Computed values

compound & theory & remark & Hirshfeld atomic charge q(Ir) in the product [e] \\
\hline
gas-phase oxidative addition of SiH$_{2}$Cl$_{2}$ to IrH(PF$_{3}$)$_{3}$ to form IrH(SiH$_{2}$Cl)Cl(PF$_{3}$)$_{3}$ & ωB97X-D3(BJ) & the path may end in a higher isomer of the product & -0.14 \\